Computed values

Formula; Symmetry; Case; Theory; Remark; Result
Ta2WMoC4; Amm2; -3% biaxial strain in the (010) plane; r²SCAN; doubtful; ΔE vs. the undeformed cell 48.99 meV/atom
SrCd2As2; P-3m1; -1.2% biaxial strain parallel to (0001); PET-MAD-S 1.6 (machine-learned potential); -; "ΔE vs. the undeformed cell 2.560 meV/atom; average of the two in-plane principal stresses (tension taken as positive) -1.348 GPa"
HfSnS2Se2; -; two-dimensional (2D) nanosheet, uniaxial ε = +1% along the shortest lattice translation; r²SCAN; -; "ΔE vs. the undeformed cell 0.958 meV/atom; σ_2D (uniaxial, tensile positive) 0.722 N/m"
Ba2HfPbO6; P4/mmm; -1.2% uniaxial strain along [001]; PET-OMAD-S+D3(BJ) (machine-learned potential); -; "ΔE vs. the undeformed cell 1.688 meV/atom; uniaxial stress (tension positive) -3.139 GPa"
Ba2ZrPbO6; I4/m; -0.8% biaxial strain parallel to (001); GGA-PBEsol; -; "ΔE vs. the undeformed cell 1.695 meV/atom; average of the two in-plane principal stresses (tension taken as positive) -2.035 GPa"
ordered Cd0.5Zn0.5Se; R3m; +4.5% biaxial strain parallel to (0001); GGA-PBE; doubtful: it includes the strain energy of another functional's geometry; ΔE vs. the undeformed cell 5.231 meV/atom
ordered Zr0.25Ti0.75Si; Pm; -1% biaxial strain parallel to (001); PET-MAD-S 1.6 (machine-learned potential); -; "ΔE vs. the undeformed cell 2.728 meV/atom; average of the two in-plane principal stresses (tension taken as positive) -2.832 GPa"
In5AlP4As2; Cm; +2% biaxial strain in the (001) plane; PET-MAD-S 1.6 (machine-learned potential); -; "ΔE vs. the undeformed cell 8.378 meV/atom; average of the two in-plane principal stresses (tension taken as positive) 2.548 GPa"
MgCdZn3O5; R3m; (10-10) biaxial strain, ε_∥ = +3%, ε_⊥ = 0; GGA-PBE; -; "ΔE vs. the undeformed cell 18.23 meV/atom; average of the two in-plane principal stresses (tension taken as positive) 7.191 GPa"
Y2BiSbO7; Imma; [001], [010] shear strain component = +5.4%; CHGNet 0.3.0 (machine-learned potential); -; "ΔE vs. the undeformed cell 9.709 meV/atom; shear stress τ 3.968 GPa"
ordered Cd0.5Hg0.5Te; R3m; under uniaxial strain of -0.5% in the [1-100] direction; LDA; -; "ΔE vs. the undeformed cell 0.100 meV/atom; uniaxial stress (tension positive) -0.196 GPa"
wurtzite GaP; P63mc; +2% biaxial strain in the (0001) plane; GGA-PBEsol; -; "ΔE vs. the undeformed cell 9.832 meV/atom; average of the two in-plane principal stresses (tension taken as positive) 3.597 GPa"
Si3GeN4SeO; P1; +1.5% biaxial strain in the (100) plane, other dimensions held; GGA-PBEsol; -; "ΔE vs. the undeformed cell 6.053 meV/atom; average of the two in-plane principal stresses (tension taken as positive) 4.805 GPa"
NaFeSn2O6; C2/c; -0.8% biaxial strain parallel to (001); MACE-MPA-0 (machine-learned potential); not the ground state; "ΔE vs. the undeformed cell 0.531 meV/atom; average of the two in-plane principal stresses (tension taken as positive) -0.738 GPa"
ordered Si0.5Ge0.25Sn0.25; P3m1; under uniaxial strain of +0.5% in the [0001] direction; MACE-MPA-0 (machine-learned potential); -; "ΔE vs. the undeformed cell 0.214 meV/atom; uniaxial stress (tension positive) 0.556 GPa"
TlInS3; R3m; +1% biaxial strain parallel to (0001); MACE-MPA-0+D3(BJ) (machine-learned potential); -; "ΔE vs. the undeformed cell 1.607 meV/atom; average of the two in-plane principal stresses (tension taken as positive) 1.141 GPa"